Simulation summary

compound & symmetry & case & method & remark & result \\
\hline
Cu2O(100) with bridging OH at an areal density of 5.6/nm², standing in for copper's native oxide & - & reaction O-H* + Hf(NMe2)4 → O-Hf(NMe2)3* + HNMe2 (Hf(NMe2)4 = tetrakis(dimethylamido)hafnium) at a full inhibitor layer of bis(dimethylamino)dimethylsilane (bound by SiMe2(NMe2)2 + H* → SiC4H12N* + C2H7N; 1.4 per nm²), less one molecule per cell,, 1.43 nm² cell & rev-vdW-DF2//r2SCAN+rVV10 & not checked against measurements; an unconfirmed saddle & transition-state energy (relative to the separated reactants) -1.12 eV; activation barrier (from the adsorbed state) 0.09 eV \\
near-interface Si dangling bond with three O back-bonds at SiO2/Si(001) & - & 3.1 Å into the amorphous SiO2 from interface 1 & hybrid DFT (HSE06) & one site in one model; shallow levels aren't counted & stable charge with the Fermi level at the VBM of Si 1 e; stable charge with the Fermi level at the CBM of Si 0.00 e \\
a-In–Ga–Zn–O with cation ratio In:Ga:Zn = 2:2:1 & - & In atom (bonded to 5 O; 2.78 Å from the defect) at interstitial H (charge -1; as a hydroxyl; nearest metals In at 2.6 Å, Ga at 2.7 Å, In at 2.8 Å, In at 2.9 Å and In at 2.9 Å) & DFT (r2SCAN) & such values missed their lab check, which had only other elements; a learned potential made the glass; the structure isn't a minimum in HSE06; metals trap two of the electrons, and in HSE06 such forms are almost never as stable as charge +1; includes a lasting rearrangement of the glass & quadrupole coupling C_Q of ¹¹⁵In 269 MHz; field-gradient asymmetry η 0.66 \\
the reaction O2* → 2 O* on Rh(111) precovered with 1.9 (EtCp) per nm² & - & 1.57 nm² cell & optB88-vdW//rev-vdW-DF2 & the same calculation in rev-vdW-DF2 missed its lab check on clean surfaces' barriers; any barrier to entering the layer is left out & energy of the transition state relative to the gas-phase reactant -1.98 eV \\
amorphous SiO2 with 4.1 OH per nm² & - & C atom (in a molecule with no bond to the surface; bonded to 2 H, C and Ga; one of 3 alike) of intact adsorbed GaEt3, coverage 0.69 per nm² & PBEsol ΔSCF on r2SCAN+rVV10 geometries & its lab check passed, but had no case like this; one small patch, and a learned potential made the glass; the surface is metastable, as it has a lower form & core-level C 1s binding energy (from the vacuum level of the adsorbate-free surface, calibrated to one measured line) 288.28 eV \\
gaseous AlH2(CF3) & - & name: dihydrido(trifluoromethyl)aluminium & ωB97M-V without VV10//ωB97X-D3(BJ) & not checked against measurements & mean static electronic polarizability 6.54 Å³ \\
wurtzite GaN & P63mc & As on N's site next to a vacancy of N, charge 0, spin 1/2, about Cs symmetry, nucleus: Ga with 2 N at 1.96 to 1.97 Å, 1 As at 2.31 Å and 1 Ga at 2.61 Å, 3.15 Å from the atom with the most spin & PBEsol on HSE06 geometries & the isotropic part lacks core polarization & isotropic ⁶⁹Ga hyperfine coupling a 1012 MHz; axial ⁶⁹Ga hyperfine coupling b (A∥ = a + 2b) 29.2 MHz \\
the aqueous cleavage of the Ge-H bond of GeH(GeH3)F-H (a cluster model of germanium) by OH⁻ & - & 3 further explicit waters, etchant at 1 mol/L, associative path & PBE0-D3(BJ)/SMD//B3LYP-D4 & this method missed its lab check; no saddle was found, so a constrained structure stands in for it; in ωB97M-V/SMD it lies below a neighboring minimum, so is no barrier from that side & Gibbs energy of the first transition state relative to the separated reactants (Ge-O forms, 25 °C) 30.1 kJ/mol \\
clean TiN(100) versus amorphous SiO2 with a surface OH density of 4.1 per nm² & - & initial uptake of MoCl5 after the inhibitor methanethiol (100 Pa; a full layer wherever it stays), precursor at 10 Pa & transition-state theory on optB88-vdW//r2SCAN+rVV10 (no better than guessing on published processes) & r2SCAN+rVV10 missed its lab check on sticking probabilities; first steps on ideal surfaces, not a film's selectivity; one patch of a glass that a learned potential made; the slab has a lower form; this approach missed its lab check on selectivity; uptake on SiO2 may be too low; uptake on TiN(100) is rough & log10 of the uptake rate on TiN(100) over that on SiO2 (250 °C) 0.0 \\
beta-Ga2O3 & - & defect pair of nitrogen at the oxygen position and a gallium vacancy (N_O–V_Ga), charge -1, spin 1/2, on the Ga site with 4 O at a mean 1.84 Å and the O site with 3 Ga at a mean 1.87 Å, about C1 symmetry, nucleus: N with 1 O at 1.34 Å and 2 Ga at 1.93 to 2.12 Å, part of the defect and with the most spin & r2SCAN on HSE06 geometries & this charge is never the stable one; in a test radical the isotropic part was over 25% off the all-electron value & isotropic ¹⁴N hyperfine coupling a 51.2 MHz; axial ¹⁴N hyperfine coupling b (A∥ = a + 2b) 35.0 MHz \\
freestanding (-111)-oriented monoclinic Hf0.5Zr0.5O2 (P21/c) thin film with a thickness of 3 cation layers & - & Hf and Zr in alternate planes, with 4 × (O replaced by 2 F) on each face per 44 Å² cell & r2SCAN+rVV10 & not checked against measurements & change from the bulk in the spacing between cation layers 1 and 2 (counted from the surface, mean of both faces) 5.5 % \\
wurtzite GaN co-doped with Zn (25% of cation sites) and Zr (25% of cation sites) & - & stress-free, one quasi-random Ga24Zn12Zr12N48 cell, single domain & hybrid DFT (HSE06) & the same calculation in r2SCAN+rVV10 missed its lab check & piezoelectric constant d33 21.6 pm/V; piezoelectric constant d31 -7.6 pm/V; piezoelectric constant d15 -3.3 pm/V; piezoelectric constant d33,f of a clamped film (along c) 12.98 pm/V \\
gas-phase reaction Ga(dmap) → Ga + dmap & - & dmap: 1-dimethylamino-2-propoxo & a collision-limit estimate on ωB97M-V//PBE0-D3(BJ) & not checked against measurements & log10 of an upper bound on the high-pressure rate constant in s⁻¹ (200 °C) -30.1; log10 of an upper bound on the high-pressure rate constant in s⁻¹ (300 °C) -21.9; log10 of an upper bound on the high-pressure rate constant in s⁻¹ (400 °C) -16.1 \\
monoclinic (P21/c) ZrO2 with Zn on 3.12% of the cation sites and W on 3.12% of the cation sites & - & stress-free, one quasi-random Zr30ZnWO64 cell & r2SCAN+rVV10 & - & mean Bader charge of Zn 1.42 e; mean Bader charge of Zr 2.68 e; mean Bader charge of W 3.13 e; mean Bader charge of O -1.33 e \\
oxygen solute at the Σ3[1-10](112) symmetrical tilt grain boundary in body-centered cubic molybdenum & - & one solute atom per 0.73 nm² & DFT (r2SCAN) & this method missed its lab check & segregation energy from an interstitial site in bulk Mo (negative if bound) (most stable site) -1.60 eV \\
a free-standing (-101) film of 8 cation layers cut from monoclinic (P21/c) HfO2 & - & with 3 × (O added as a peroxide) on each face per 35 Å² cell & r2SCAN on r2SCAN+rVV10 geometries & not checked against measurements & surface energy (mean of both faces, relative to the crystal and free O2 at 0 K) 2.30 J/m²; energy relative to the bulk monoclinic (P21/c) phase and free O2 at 0 K 622.3 meV per cation; energy change from the bare film (per O added as a peroxide, taking up O2, negative if favorable) 0.493 eV; magnitude of the difference between its faces' vacuum levels 0.00 eV \\
α-Al2O3 & - & interstitial potassium (K_i) & DD-RSH-CAM & a lower state may be missing; the carriers may be the host's own; a further charge may be stable; this method missed its lab check & highest stable charge 1 e; lowest stable charge 0.00 e \\
a-In–Ga–Zn–O with cation ratio In:Ga:Zn = 1:1:4 & - & O atom (bonded to 1 In and 2 Zn; 2.98 Å from the defect) at interstitial H (charge -1; as a hydroxyl; nearest metals Zn at 2.5 Å, Zn at 2.5 Å, Zn at 2.5 Å, Zn at 2.6 Å and Zn at 3.1 Å) & LAK on r2SCAN geometries & such values missed their lab check; a learned potential made the glass; metals trap two of the electrons, and in HSE06 such forms are almost never as stable as charge +1; the sign means little, as η is near 1 & quadrupole coupling C_Q of ¹⁷O 2.93 MHz \\
tetragonal IrO2 & P4_2/mnm, tetragonal & ruthenium at the iridium position (Ru_Ir) & DFT (r2SCAN) & not checked against measurements & solution energy (against bulk Ru and bulk Ir) -0.83 eV \\
diamond-cubic Ge & Fd-3m, cubic & defect pair of substitutional silicon and interstitial oxygen (Si_Ge–O_i), at the measured lattice, charge 0, atom: Si with 1 O at 1.61 Å and 3 Ge at 2.37 to 2.39 Å, part of the defect & PBEsol ΔSCF on r2SCAN geometries & such values missed their lab check; one k-point can split like atoms by about 0.3 eV; the frozen core may make Si's shifts 10 to 20% too large & core-level Si 2p binding-energy shift (relative to Si on Ge's site at charge 0) 0.32 eV \\
0.25 ML O(hcp)/Ru(0001)-(2×2) & - & O atom (in C5O5W; bonded to C; one of 3 alike) of reacted W(CO)6 (split into C5O5W (on Ru) and CO (on Ru)), coverage 0.99 per nm² & r2SCAN+rVV10 & other products may be lower & bond length O-C 1.14 Å; height above the adsorbate-free surface's top heavy atom 3.1 Å \\
formation of neutral [Al(OH)3(H2O)2] and H⁺ from the [Al(OH)2(H2O)3]⁺ cation in water & - & - & LC-ωPBE-D3(BJ)/SMD//B3LYP-D4 with no outer waters and a literature proton hydration energy & the same calculation in ωB97M-V/SMD missed its lab check; the method's mean absolute error on like measurements is 4.1 log units & pKa at 25 °C 3.2 \\
LiTaO3 & R3c & LiNbO3-type structure, in compression along [0001], other stresses relaxed & DFT (r2SCAN) & not checked against measurements; approximate; only a few wavevectors were tested & true stress at the first instability (an elastic one) 31.3 GPa; engineering compressive strain at the first instability 13.2 % \\
gas-phase reaction CF2CCHCCF → CFCCHCCF + F & - & - & ωB97M(2)//PBE0-D3(BJ) & not checked against measurements & reaction enthalpy at 298 K 455.3 kJ/mol \\
the gas-phase reaction Al(CH3CH(CH3)O)(CH3)2 + SiH3OH → Al(CH3CH(CH3)O)(OSiH3)(CH3) + CH4 & - & second reactant: a molecular model of a lone silanol, in its smallest model; surface modeled: silica & PW6B95-D3(BJ)//ωB97X-D3(BJ) & not checked against measurements & reaction enthalpy at 298 K -172.2 kJ/mol \\
chlorine at the Σ5 (210)[001] symmetric tilt grain boundary in fcc iridium & - & one solute atom per 0.83 nm² & DFT (PBEsol) & the same calculation in r2SCAN missed its lab check & segregation energy from a substitutional site in bulk Ir (negative if bound) (most stable site) -1.78 eV \\
Me-amd/NiSi(111) (Ni/Si-terminated) & - & 1.54 nm² cell, Me-amd: N,N'-dimethylacetamidinate & optB88-vdW//rev-vdW-DF2 & not checked against measurements; a forced packing, past saturation & mean formation energy per adsorbate (4.5 per nm², against CH4(g), NH3(g) and H2(g)) 3.72 eV \\
gas-phase negative ion formation via e⁻ + CClBrI → CClBr + I⁻ & - & - & CCSD(T)//ωB97X-D3(BJ) & not checked against measurements & thermochemical threshold energy at 0 K -1.36 eV \\
wurtzite Al0.75Sc0.25N with Ga on 16.7% of the cation sites & - & (0001) film at +3% biaxial strain, one quasi-random Al28Sc12Ga8N48 cell, single domain & DFT (r2SCAN) & not checked against measurements & piezoelectric constant e33 2.80 C/m²; piezoelectric constant e31 -0.51 C/m²; piezoelectric constant e15 -0.08 C/m²; piezoelectric constant e31,f of a clamped film -2.17 C/m² \\
an isolated pair of neutral Si and Te atoms & - & lowest electronic state found, classical scattering by the repulsive part of the potential, by centre-of-mass energy & scalar-relativistic LDA & not checked against measurements & momentum-transfer cross section (at 100 eV) 4.10 Å²; momentum-transfer cross section (at 300 eV) 2.43 Å²; momentum-transfer cross section (at 1000 eV) 1.25 Å²; momentum-transfer cross section (at 3000 eV) 0.595 Å² \\
CuAu-ordered AlGaAs2 & P-4m2, tetragonal & magnesium at the aluminum position (Mg_Al), an ordered alloy & DD-RSH-CAM + a hydrogenic model with r2SCAN's band mass & this method missed its lab check & transition level above valence band (0/-1) 0.04 eV; transition level below conduction band (0/-1) 1.99 eV \\
Al(CH3CH(CH2)CH3)2(Me-amd)/IrAl(110) (Al/Ir-terminated) & - & Me-amd: N,N'-dimethylacetamidinate & rev-vdW-DF2 & - & shortest bond from adsorbate Al to surface Ir 2.52 Å; shortest bond from adsorbate Al to surface Al 3.01 Å; shortest bond from adsorbate N to surface Al 2.03 Å; shortest bond from adsorbate N to surface Ir 2.15 Å; longest Al-C bond length within the adsorbate 2.02 Å; longest C-C bond length within the adsorbate 1.54 Å \\